Formula  Space group  System  Theory  Remark  Result
hydroxylated monoclinic HfO2(-111), with 2.3 terminal OH and 2.3 bridging OH per nm²  -  reaction O-H* + Hf(OtBu)4 → O-Hf(OtBu)3* + tBuOH (first ligand exchange), 1.31 nm² cell  ωB97M-V//r2SCAN+rVV10  r2SCAN+rVV10 missed its lab check on barriers; a higher saddle may lie on the way; crowded by its periodic images  energy barrier measured from the adsorbed state 1.29 eV; ETS relative to separated reactants -2.47 eV; energy barrier of the reverse surface reaction, from adsorbed products 0.50 eV
SH on clean Cu(111)  -  intact molecule, surface coverage 1.14 nm^-2  r2SCAN+rVV10  -  surface distortion energy 0.06 eV; ΔE_def of the adsorbate 0.00 eV; interaction energy of the deformed adsorbate and surface -2.97 eV; non-local van der Waals contribution to the adsorption energy -0.20 eV; ΔE_ZPE on adsorption 0.07 eV; maximum adsorbate vibrational wavenumber (harmonic approximation) 2459 cm⁻¹
H–Si(110) (every top-layer Si singly H-terminated)  -  reaction Si-H* + Si2H6 → Si-SiH3* + SiH4, 1.25 nm² periodic slab, gas held at 10 Pa  transition-state theory on optB88-vdW//r2SCAN+rVV10  r2SCAN+rVV10 missed its lab check on sticking probabilities  Arrhenius activation energy of the reaction from the adsorbed state at 250 °C 2.39 eV; log k (base 10, k in s⁻¹) for the surface reaction from the adsorbed state at 250 °C -11.7; log10 of the rate constant of the reverse reaction in s⁻¹ at 250 °C -13.9; log10 of the probability of reaction per gas-surface collision at 250 °C -24.2
cleavage of the Ge–Si bond by HF in water for the GeHF2-SiH3 cluster model of SiGe  -  3 additional explicit H₂O, etchant at 1 mol L⁻¹, alternative pathway (associative) rather than the lowest found  LC-ωPBE-D3(BJ)/SMD//B3LYP-D4  this method missed its lab check; ωB97M-V's barriers for Ge and SiGe are far above those from measured etch rates  Δ‡G at 25 °C (greatest increase from the reactants or any preceding local minimum) 190.8 kJ mol⁻¹
α-cristobalite SiO2(101) with 2.4 OSiMe3 and 2.4 OH per nm²  -  Al atom (bonded to 3 C, and to O of the surface) of intact adsorbed AlMe3, coverage 0.61 per nm²  r2SCAN ΔSCF on r2SCAN+rVV10 geometries  not checked against measurements; one of several forms of this termination  Al 2p3/2 BE shift from Al bound to 3 C in gas-phase TMA -2.10 eV; initial-state part of the Al 2p3/2 shift (relative to Al bonded to 3 C in gaseous AlMe3) -1.04 eV; final-state (screening) part of the Al 2p3/2 shift (relative to Al bonded to 3 C in gaseous AlMe3) -1.06 eV
non-polar orthorhombic Hf0.5Zr0.5O2 (space group Pbcn) doped with 37.5 cat.% Ge  -  unstressed, disorder represented by a single Ge12Hf10Zr10O64 quasirandom cell  r2SCAN+rVV10  -  volume per cation site 32.11 Å3
cubic SrTiO3  Pm-3m, cubic  fluorine interstitial  r2SCAN with HSE06 band edges  a lower state may be missing  upper limit of the stable charge-state range 1 e; lowest stable defect charge state -1 e
cubic TiN  Fm-3m, cubic  -  r2SCAN meta-GGA  -  clamped-ion B under isotropic strain 293 GPa
wz-CoO(0001) with 5.7 bridging OH nm⁻², as a model of the native oxide on cobalt  -  reaction O-H* + Ru(EtCp)2 → O-Ru(EtCp)* + EtCpH (Ru(EtCp)2 = bis(ethylcyclopentadienyl)ruthenium) at a full inhibitor layer of acetylacetone (enol) (bound by Hacac + OH* → C5H7O2* + H2O; 2.8 per nm²), 1.40 nm² periodic slab, gas held at 10 Pa  transition-state theory on HSE06-D3(BJ)//r2SCAN+rVV10  not checked against measurements; a higher saddle may lie on the way; an unconfirmed saddle; other bonds change too; with estimated vibrations  log10 of the net rate per site in s⁻¹ at 150 °C, ignoring competing reactions -47.1; log10 of the net rate per site in s⁻¹ at 250 °C, ignoring competing reactions -38.3; log10 of the net rate per site in s⁻¹ at 350 °C, ignoring competing reactions -32.3
polar orthorhombic (Pca21) ZrO2 with Sr on 3.12% of the cation sites and compensating vacancies on 1.56% of the O sites  -  (111) film at +1% biaxial strain, one quasi-random Zr31SrO63 cell, uniform polarization reversal through the tetragonal structure  HSE06 on r2SCAN+rVV10 geometries  not checked against measurements  polarization switching barrier 27.0 meV per formula unit
Ru(0001)-(2×2) with 0.25 ML of O in hcp sites  -  C atom (in C8H10O2Ru; bonded to 2 H, C and Ru; one of 2 alike) of the adsorbed product of the step Ru(dmbd)(CO)3 → Ru(dmbd)(CO)2* + CO* (dmbd = 2,3-dimethylbutadiene), surface concentration Γ = 0.99 nm⁻²  r2SCAN on r2SCAN+rVV10 geometries  the product may have lower forms  ground-state QTAIM charge of C -0.11 e; C Bader charge (core-hole state, incl. hole charge) -1.20 e; increase in the adsorbate's Bader electron population with the core hole (an overestimate of the charge transfer) 0.87; spread of initial-state C 1s binding-energy shifts over like sites (maximum minus minimum) 0.06 eV
amorphous multicomponent oxide with In, Ga and Zn cations in a mole ratio of 1:2:1  -  O atom (neighbours Ga at 1.85 Å (which has 4 O), Ga at 1.85 Å (4 O), Ga at 2.04 Å (6 O); 2.68 Å from the defect) at an O vacancy (charge +2; the missing O was bonded to 2 In and 1 Ga; nearest metals In at 2.4 Å, Ga at 2.6 Å, Ga at 2.8 Å, In at 3.0 Å and Ga at 3.2 Å)  r2SCAN with a full core hole  such values missed their lab check; a learned potential made the glass  ΔE_onset (O K-edge XAS, relative to the same atom without the defect) 0.20 eV; O K-edge XAS spectral centroid relative to that of the same atom in the absence of the defect -0.14 eV
W adatom on free-standing 1L 1H-MoTe2 with one V_Mo point defect  -  at the site with the largest binding energy  r2SCAN+rVV10  -  d⊥ from the sheet mid-plane 0.00 Å; Bader charge on the W atom 0.74 e; W magnetic moment (Hirshfeld) 0.00 Bohr magnetons; N↑ − N↓ 0 Bohr magnetons; nearest-neighbour W–Te distance 2.72 Å
amorphous multicomponent oxide with In, Ga and Zn cations in a mole ratio of 1:3:6  -  O atom (bonded to 1 Ga and 2 Zn; 2.73 Å from the defect) at an O vacancy holding one H (charge -1; as H on metal; the missing O was bonded to 2 Ga and 2 Zn; nearest metals Ga at 1.8 Å, Ga at 2.2 Å, Zn at 2.4 Å, Zn at 2.6 Å and Zn at 2.9 Å)  HSE06 on r2SCAN geometries  such values missed their lab check; a learned potential made the glass; metals trap two of the electrons, and in HSE06 such forms are almost never as stable as charge +1  ¹⁷O NMR quadrupolar coupling parameter C_Q 5.63 MHz
reaction Al(CH3)(Cp)* → Al(Cp)* + CH3* on Al/Rh-terminated RhAl(110)  -  -  rev-vdW-DF2  this method missed its lab check  activation barrier relative to the adsorbed reactant 1.19 eV
amorphous InGaZnO4 of low density (5.24 g/cm³)  -  O atom (bonded to 1 In and 2 Ga at 1.81 to 2.08 Å), defect-free, quenched sample 6  HSE06 on r2SCAN geometries  such values missed their lab check; a learned potential made the glass  ¹⁷O NMR quadrupolar coupling parameter C_Q 5.35 MHz
third transition state in the aqueous cleavage of the Si-O bond of SiF2-O in the ring SiF2O(SiH2O)3 (a cluster model of SiO2) by HF2⁻  -  3 further explicit waters, etchant at 1 mol/L, associative path; at this point: H transfer  B3LYP-D4/C-PCM  -  internuclear distance of the scissile Si–O bond to the leaving group 1.869 Å; magnitude of the imaginary frequency ν‡ 525 cm⁻¹
amorphous In-Ga oxide (In:Ga = 1:1)  -  Ga atom (neighbours O at 1.83, 1.83 and 1.86 Å; nearest metal Ga at 3.09 Å; 1.72 Å from the defect) at an O vacancy (charge +1; the missing O was bonded to 1 In and 2 Ga; nearest metals Ga at 1.7 Å, In at 1.9 Å, Ga at 2.6 Å, Ga at 3.3 Å and In at 3.4 Å)  LAK on r2SCAN geometries  not checked against measurements; a learned potential made the glass; the isotropic part lacks core polarization; this form is never the stable one in HSE06  ⁶⁹Ga isotropic hyperfine coupling constant 785 MHz; ⁶⁹Ga principal HFCC (smallest in magnitude) 728 MHz; ⁶⁹Ga hyperfine principal value (intermediate in magnitude) 731 MHz; gallium-69 principal hyperfine parameter A of largest magnitude 897 MHz
S on the Al site at the Σ3 (111)[1-10] symmetric tilt grain boundary of CsCl-type NiAl  -  segregant areal density 1.76 nm^-2  LAK + Landauer transport  the same calculation in r2SCAN missed its lab check on pure metals' clean boundaries; may not be converged  additional specific resistance due to the solute 0.196 fΩ m²; specific resistance 0.913 fΩ m²; mean electron reflectivity 49.6 %; G/A (Landauer) 0.5433 ×10¹⁵ S/m²
gaseous bis(tert-butylimido)bis(dimethylamido)tungsten (W(NtBu)2(NMe2)2)  -  C atom (bonded to 3 H and C; one of 6 alike), isolated molecular species  r2SCAN ΔSCF on r2SCAN+rVV10 geometries  its lab check passed, but lacked some of these elements  vacuum-referenced C 1s core-level binding energy calibrated against one experimental peak 289.85 eV; C 1s core-level shift with respect to C bound to 4 H atoms in gaseous CH4 -1.00 eV; initial-state C 1s chemical shift referenced to C bonded to 4 H atoms in the free CH4 molecule 0.09 eV; final-state component ΔE_final of the C 1s shift from C bonded to 4 H in CH4 gas -1.09 eV
4H-SiC  -  boron–oxygen complex (B_C–O_i), 4H polytype, charge 0, spin 1/2, on the hexagonal site of C, about Cs symmetry, nucleus: Si with 3 C at 1.87 to 1.89 Å and 1 B at 1.89 Å, 1.89 Å from the atom with the most spin, mean of 2 alike  r2SCAN on HSE06 geometries  this charge is never the stable one  site spin magnetisation (Voronoi-cell integration) 0.010 electrons
reaction of OH⁻(aq) with the low-k SiOCH model cluster SiF3-CH3 that cleaves the Si–C bond  -  no further explicit waters, etchant at 1 mol/L, associative path  r2SCAN-D4/SMD//B3LYP-D4  this method missed its lab check; the change with temperature is unreliable; with so few waters the separated reactants lie too high, so the etchant seems too reactive  decadic logarithm of the Eyring–Polanyi rate per bond in s⁻¹ at 80 °C with etchant at 1 mol dm⁻³ -7.3
monoclinic Ga2O3  -  gold interstitial, in the energetically most favorable arrangement on its migration route  GGA-PBEsol  not checked against measurements  P_min (q = +1, EF at VBM), lowest principal value of the elastic dipole tensor Pij (P > 0 for expansion) 14.6 eV; elastic dipole P_mid (intermediate eigenvalue, positive for outward expansion of the crystal), charge +1, EF = VBM 20.4 eV; P1 in the +1 charge state for EF = Ev (elastic dipole principal values ordered P1 ≥ P2 ≥ P3, positive for dilatation of the crystal) 23.6 eV
gas-phase dissociative ionization e⁻ + Zr(OiPr)3 → Zr(OiPr)2⁺ + OiPr + 2 e⁻  -  -  B2GP-PLYP-D3(BJ)//ωB97X-D3(BJ)  not checked against measurements  thermochemical onset at 0 K 10.83 eV